Simulation summary

Q: What does DFT-r2SCAN give for a Hg dopant on a Ga site in β-gallia (No. 12) (on the Ga site with 6 O neighbours at a mean 2.00 Å, net spin 2 μB at charge +1 and 1 μB at charge 0) (remark: this method missed its lab check)?
A: The transition level above valence band (+1/0) is 0.52 eV and the transition level below conduction band (+1/0) is 2.50 eV.

Task: estimate the DFT-r2SCAN result for W at the Σ11 (113)[1-10] symmetric tilt grain boundary of fcc Rh (one solute atom per 0.84 nm²) (remark: not checked against measurements).
Answer: free-surface segregation energy from a substitutional site in bulk Rh (negative if bound) (solute at its most stable site on either fracture surface) -0.08 eV

Task: estimate the DFT-r2SCAN result for a Ga atom (neighbours O at 1.81, 1.84, 1.87 and 1.90 Å; nearest metal Zn at 2.80 Å) in amorphous InGaZnO4 of low density (5.24 g/cm³) (defect-free, quenched sample 1) (remark: not checked against measurements; a learned potential made the glass).
Answer: initial-state Ga 1s binding-energy shift (relative to its element's mean in the defect-free film) 0.48 eV

Q: What does r²SCAN on r²SCAN+rVV10 geometries give for 2H-WS2 (P63/mmc) with V on 2% of the W sites (3.7×10²⁰ cm⁻³) (bulk layered crystal, periodic array of neutral dopants, at the undoped r2SCAN+rVV10 lattice, no spin-orbit coupling) (remark: the same calculation in HSE06 missed its lab check)?
A: The optical effective mass (undoped host with as many holes in rigid bands) is 0.712 m_e and the unscreened plasma energy (undoped host with as many holes in rigid bands) is 0.844 eV.

Q: What does HSE06 ΔSCF on r²SCAN+rVV10 geometries give for an N atom (in C12H31MoN4; bonded to 2 C and Mo; N-C 1.45 Å, N-Mo 1.97 Å) of the adsorbed product of the step O-H* + Mo(NtBu)2(NMe2)2 → O-Mo(NtBu)(NHtBu)(NMe2)2* on (101) surface of α-cristobalite SiO2 with a single-silanol density of 4.9 nm⁻² (coverage 0.61 per nm²) (remark: not checked against measurements; the product may have lower forms)?
A: The core-level N 1s binding-energy shift (relative to N bonded to 2 C and Mo in gaseous Mo(NtBu)2(NMe2)2) is 0.35 eV.

Q: What does HSE06+rVV10 on r²SCAN+rVV10 geometries give for Cr adatom on pristine freestanding monolayer h-BN (remark: not checked against measurements; assumes that the spin changes freely)?
A: The barrier to pass through the sheet from where it lands is 6.55 eV.

Task: estimate the CCSD(T)//ωB97X-D3(BJ) result for the gas-phase dissociative electron attachment e⁻ + Hf(NMe2)2 → Hf(NMe2) + NMe2⁻ (remark: not checked against measurements).
Answer: thermochemical threshold energy at 0 K 3.55 eV

Q: What does r²SCAN+rVV10 give for benzenethiol adsorbed on bare copper(111) (0.88 nm² cell)?
A: The molecular adsorption energy (negative if bound) is -1.17 eV.

Task: estimate the PBEsol on rescaled r²SCAN geometries result for the O_i–P_Al defect pair in aluminium (Al) (No. 225) (108-site supercell, 2.70 Å apart, sharing no host neighbours, O beside 3 Al) (remark: not checked against measurements; takes r2SCAN's k-mesh correction, which is too large for this functional).
Answer: binding energy (positive if they attract) -0.288 eV

Q: What does r²SCAN+rVV10 give for initially bare wurtzite-structure ZnO(10-10) in which each of 3.0 O per nm² has been replaced by 2 F (1.34 nm² cell)?
A: The number of broken back bonds in the cell is 0.0.

Q: What does RPBE//rev-vdW-DF2 give for the reaction SiF3I* → SiF3* + I* on Si-terminated PtSi(011) (axes b < a < c) (remark: the reactant is unbound in this method, so this means little)?
A: The activation barrier from the adsorbed reactant is 0.50 eV.

Q: What does optB88-vdW//rev-vdW-DF2 give for the reaction MoCp(CO)2(NO)(g) + 2 HCHO(g) → Mo(s) + CO2(g) + 2 C2H2(g) + HCN(g) + 3 CO(g) + 2 H2(g) (remark: this method missed its lab check, putting depositions too far uphill)?
A: The electronic reaction energy is 5.78 eV, the reaction free energy with each gas at 1 bar (200 °C) is 1.02 eV, the reaction free energy with each gas at 1 bar (300 °C) is 0.16 eV and the reaction free energy with each gas at 1 bar (400 °C) is -0.70 eV.